{"formula": "LiPdH", "sg": "P4/mmm", "case": "neutral Li vacancy (V_Li), relative to the pure elements, supercell of 48 atoms", "xc": "DFT (PBEsol)", "formation energy E_f [eV]": 1.12}
{"formula": "PbB2Se4", "sg": "I422", "case": "(100) surface plane, 11.1 Å thick layer", "xc": "HSE06 hybrid DFT", "electron affinity [eV]": 3.76}
{"formula": "Ta3NbW4", "sg": "Pmmm", "case": "neutral Nb-on-Ta antisite (site 1 of 2), 32-atom cell, from the pure elements", "xc": "PET-OMAD-S (machine-learned potential)", "formation energy E_f [eV]": 0.12}
{"formula": "GaBNP", "case": "Zn substituting for Ga in a sheet, 1 in 8", "xc": "r2SCAN meta-GGA", "substitutional energy [eV]": 1.30}
{"formula": "RuCo2PtAl4", "sg": "R-3m", "case": "(11-20) surface plane, 8.3 Å thick layer", "xc": "r2SCAN meta-GGA", "surface energy [J/m2]": 2.11}
{"formula": "MgNi4Ga3", "sg": "R-3m", "xc": "r2SCAN meta-GGA", "electronic DOS in a window of about ±0.4 eV centered on the Fermi energy [states/eV per atom]": 0.464}
{"formula": "Sc2Pt4AlSi", "sg": "Amm2", "case": "(010) surface, 3.5 Å film", "xc": "HSE06 hybrid DFT", "remark": "doubtful: it includes the strain energy of another functional's geometry", "surface energy [J/m2]": 1.75}
{"formula": "Ca3Au4Sn", "sg": "R-3m", "case": "neutral Ca vacancy (V_Ca) (14-fold site), 32-atom supercell", "xc": "r2SCAN meta-GGA", "electronic DOS in a window of about ±0.4 eV centered on the Fermi energy [states/eV per atom]": 0.339}
{"formula": "Zn2SnSiP4", "sg": "I-4", "xc": "r2SCAN meta-GGA", "calculated largest gap near E_F [eV]": 1.471, "calculated occupied-unoccupied gap [eV]": 1.471}
{"formula": "Ca3Pt4Ga4", "sg": "I-42m", "case": "Al substitutional on Ga (Al_Ga), 1 out of 12", "xc": "r²SCAN+SOC", "remark": "doubtful: it includes the strain energy of another functional's geometry", "substitutional energy [eV]": -0.30}
{"formula": "SiO2", "sg": "P1", "case": "Au substituting for Si (site 2 of 4), 1 in 8", "xc": "TASK", "onset of the high-absorption region (α ≥ 10/μm) [eV]": 3.691, "optical reflectance for 589 nm light [%]": 5.742, "refractive index at 589 nm": 1.629, "k at 589 nm": 0.032, "refractive index at 193 nm": 1.365, "k at 193 nm": 0.127}
{"formula": "Sn5Se5S", "sg": "C2/m", "case": "(100) surface plane, 6.1 Å thick layer", "xc": "DFT-LDA", "electron work function [eV]": 4.87}
{"formula": "Ta2CN", "sg": "P-6m2", "case": "P substitutional on C (P_C), 1 out of 8", "xc": "DFT (PBEsol)", "electronic DOS in a window of about ±0.4 eV centered on the Fermi energy [states/eV per atom]": 0.475}
{"formula": "Nb2GaC", "sg": "R-3m", "case": "Pb substitutional on Ga (Pb_Ga), 1 out of 7", "xc": "PET-MAD-S 1.6 (machine-learned potential)", "substitutional energy [eV]": 1.09}
{"formula": "Bi2Sb2Se3Te3", "sg": "C2/m", "case": "neutral Se interstitial (Se_i), relative to the pure elements, supercell of 30 atoms", "xc": "r²SCAN+D3(BJ)", "formation energy E_f [eV]": 1.27}
{"formula": "CaLa2P", "sg": "R-3m", "xc": "DFT (PBEsol)", "bulk modulus K [GPa]": 25}
{"formula": "In5ScN6", "sg": "Pmm2", "xc": "HSE06 hybrid DFT", "calculated bandgap [eV]": 1.19}
{"formula": "Y4CSeS2", "sg": "P2/m", "xc": "HSE06 hybrid DFT", "formation enthalpy [eV per atom]": -1.81}
{"formula": "L21 MnCo2Sn", "experimental value": "ordered moment 4 μB (L2_1, for Mn)", "xc": "DFT (PBEsol)", "electronic DOS in a window of about ±0.4 eV centered on the Fermi energy [states/eV per atom]": 0.450, "spin polarization ratio near the Fermi energy [%]": 48.94, "largest atomic spin magnetic moment [μ_B]": 3.146}
{"formula": "NiCu8", "sg": "I4/mmm", "case": "(001) surface plane, 3.6 Å thick layer", "xc": "N12", "electronic DOS in a window of about ±0.2 eV centered on the Fermi energy [states/eV per atom]": 0.456}
{"formula": "NbMoS2Se2", "sg": "Pm", "case": "As substitutional on Se (As_Se) (site 4 of 4), 1 out of 8", "xc": "HSE06+D3(BJ)", "remark": "doubtful: this method may have relaxed the cell to another structure than the given one", "electronic DOS in a window of about ±0.4 eV centered on the Fermi energy [states/eV per atom]": 0.258}
{"formula": "K4Ag2SbBi", "sg": "Amm2", "case": "neutral Sb vacancy (V_Sb), 32-atom supercell", "xc": "optB88-vdW", "remark": "doubtful", "total spin magnetic moment of the cell [μ_B]": 0.236, "largest atomic spin magnetic moment [μ_B]": 0.007}
{"formula": "Sc2PBi", "sg": "R3m", "case": "(11-20) surface plane, 7.4 Å thick layer", "xc": "r2SCAN meta-GGA", "electron work function [eV]": 3.95}
{"formula": "Ti2MnTe6", "sg": "P-3m1", "case": "neutral Ti antisite on the Mn site (Ti_Mn), 36-atom supercell", "xc": "PBEsol+DMFT", "largest lasting magnetic moment of any d shell in the paramagnetic regime [μ_B]": 3.178, "max. instantaneous d moment [μ_B]": 3.397}
{"formula": "CuAu-type NiPt", "case": "Nb substitutional on Ni (Nb_Ni), 1 out of 16", "xc": "HISS", "remark": "doubtful: the run may have ended in a false, metastable or unconverged electronic or spin state", "electronic DOS in a window of about ±0.4 eV centered on the Fermi energy [states/eV per atom]": 0.294, "spin polarization ratio near the Fermi energy [%]": -32.17, "total spin magnetic moment of the cell [μ_B]": 22.97, "largest atomic spin magnetic moment [μ_B]": 1.407}
{"formula": "MgPb4S2Se3", "sg": "R3m", "case": "(11-20) surface plane, 4.2 Å thick layer", "xc": "HSE06 hybrid DFT", "remark": "doubtful: the cells may differ in a second way, such as a distortion that only some of them made, so their differences needn't come from the stated change", "calculated bandgap [eV]": 2.69}
{"formula": "Ti2ZnAl", "sg": "P4/mmm", "case": "(110) surface, 3.9 Å film", "xc": "MS1", "calculated bandgap [eV]": 0.00}
{"formula": "La4SnPbGe4", "sg": "P4/m", "xc": "r2SCAN meta-GGA", "volumetric mass density [g/cm³]": 7.229, "average nearest-neighbor distance ⟨d_NN⟩ [Å]": 2.899, "length of lattice vector a [Å]": 7.770, "lattice constant c [Å]": 4.460, "average nearest-neighbor distance around Sn (CN = 4) [Å]": 3.102, "average nearest-neighbor distance around Pb (CN = 4) [Å]": 3.144}
{"formula": "Cd6Hg12Zn3Te19I2", "sg": "P1", "case": "far pair", "xc": "r²SCAN+D4", "remark": "doubtful: it includes the strain energy of another functional's geometry", "binding energy E_b of the defect pair (negative for attraction) [eV]": 0.053}
{"formula": "Mo4ReS9Te", "sg": "Cm", "xc": "SCAN+rVV10", "remark": "doubtful: it includes the strain energy of another functional's geometry", "formation enthalpy [eV per atom]": -0.79}
{"formula": "Sc6Ir5", "sg": "Immm", "xc": "r2SCAN meta-GGA", "length of lattice vector a [Å]": 4.562, "b-axis lattice constant [Å]": 6.292, "lattice constant c [Å]": 13.68, "volumetric mass density [g/cm³]": 10.41, "average nearest-neighbor distance ⟨d_NN⟩ [Å]": 2.763, "average nearest-neighbor distance around Ir (CN = 8) [Å]": 2.777}
{"formula": "Sc4SnC2Se", "sg": "P-6m2", "xc": "AM05", "electronic DOS in a window of about ±0.4 eV centered on the Fermi energy [states/eV per atom]": 0.264}